Computed values

Formula; Symmetry; System; Theory; Remark; Substitution energy [eV]
Hf2Zr2NbS10; P3m1; P substituting for S (site 4 of 10), 1 in 30; rVV10; -; 2.67
Mo6VTi; P4/mmm; tungsten incorporated on the vanadium sublattice, substituted fraction x = 1/4; r2SCAN+SOC; -; 0.19
HfCs2BrI5; I4mm; chlorine incorporated on the bromine sublattice, substituted fraction x = 1/4; PET-OMat-S (machine-learned potential); -; -0.56
Pb2SeS; P4/mmm; Sb substituting for Se, under +0.75% of biaxial strain in the (001) plane, 1 in 8; LDA; doubtful: it includes the strain energy of another functional's geometry; 1.77
Ga3In2P4Sb; Cm; silicon incorporated on the phosphorus sublattice (site 4 of 4), substituted fraction x = 1/12; GAM; -; 0.94
Al3P2As; P21; Si substituting for P (site 2 of 2), 1 in 16; PBEsol; -; 2.51
ZnSc3Ca3S8; R-3m; nitrogen incorporated on the sulfur sublattice (6-fold site), substituted fraction x = 1/16; r2SCAN; doubtful; 1.25
HfNb3CN2; C2; Sb substituting for Nb (site 3 of 3), 1 in 15; PBEsol; -; 4.48
TaN; P-62m; Li substituting for Ta (6-fold site), 1 in 18; r2SCAN+SOC; -; 1.57
AlCo2Ta; Fm-3m; lanthanum incorporated on the tantalum sublattice, substituted fraction x = 1/8; PET-OMat-S (machine-learned potential); -; 1.89
CuNaK2F6; Fm-3m; mercury incorporated on the copper sublattice, substituted fraction x = 1/4; PBEsol; -; 1.95
cubic MgO2; -; phosphorus incorporated on the magnesium sublattice, substituted fraction x = 1/8; r2SCAN; doubtful: two programs disagree under PBEsol; 5.14
RhFe5Hf6; C2/m; tantalum incorporated on the hafnium sublattice (next to 6 Fe, 6 Hf and 2 Rh), substituted fraction x = 1/12; MACE-MPA-0 (machine-learned potential); -; 0.57
Y4CSn2; I4/mmm; gallium incorporated on the tin sublattice, substituted fraction x = 1/10; r2SCAN; -; 1.08
W2B; I4/mcm; Sr substituting for W, 1 in 16; OFR2; doubtful: it includes the strain energy of another functional's geometry; 5.54
W4V5; P-3m1; niobium incorporated on the tungsten sublattice (next to 8 V), substituted fraction x = 1/16; PET-OMAD-S (machine-learned potential); -; 0.33
Al3Ni2Pt; Pmmm; silicon incorporated on the aluminum sublattice (next to 6 Al, 6 Ni and 2 Pt), substituted fraction x = 1/12; r2SCAN; -; 0.76
In5Al; Fmmm; Ga substituting for Al, 1 in 4; HSE06; -; -0.20
MgFeAlO4; Imma; N substituting for O (next to 2 Al, 1 Fe and 1 Mg), 1 in 16; PBEsol; -; 4.49
CaGeO3 perovskite; Pnma; Zn substituting for Ge, 1 in 8; LDA; doubtful: it includes the strain energy of another functional's geometry; 4.23
Zr2MgN3; Pnma; cobalt incorporated on the magnesium sublattice, substituted fraction x = 1/8; PET-OMat-S (machine-learned potential); -; 2.54
Al8PAs5Sb2; Cm; zinc incorporated on the aluminum sublattice (site 3 of 8), substituted fraction x = 1/24; LDA; doubtful: it includes the strain energy of another functional's geometry; 0.99
H2InAsO5; P-1; lead incorporated on the indium sublattice, substituted fraction x = 1/4; LDA; doubtful: it includes the strain energy of another functional's geometry; 2.52
Cd2Zn4S3Se3; Pm; Cl substituting for Se (site 2 of 3), 1 in 6; MACE-MPA-0+D3(BJ) (machine-learned potential); -; -0.13
Hf2CSb; R-3m; boron incorporated on the carbon sublattice, substituted fraction x = 1/7; PET-OMat-S (machine-learned potential); -; 0.49
Ti8C5; R-3m; Pt substituting for Ti (3-fold site), 1 in 16; PBEsol; -; 1.03
ZnHg3Cd2S6; P3m1; chlorine incorporated on the sulfur sublattice (site 5 of 6), substituted fraction x = 1/24; PBEsol; -; 0.10
BaSi2; P4332; As substituting for Si, 1 in 16; r2SCAN; -; -0.40
InPtZr; F-43m; nickel incorporated on the platinum sublattice, substituted fraction x = 1/8; LDA; doubtful: it includes the strain energy of another functional's geometry; 1.10
V2Zn3O8; Cmce; germanium incorporated on the vanadium sublattice, substituted fraction x = 1/4; r2SCAN; -; 5.01
ReCaBa2O6; I4/m; vanadium incorporated on the rhenium sublattice, substituted fraction x = 1/4; PBEsol; doubtful; -2.46
Al6Au2Ba2Si3; I4mm; iron incorporated on the aluminum sublattice (next to 1 Al and 4 Au), substituted fraction x = 1/12; SevenNet-l3i5 (machine-learned potential); doubtful: it relaxed to a cell whose proportions differ from the given one's by over 8%; 1.57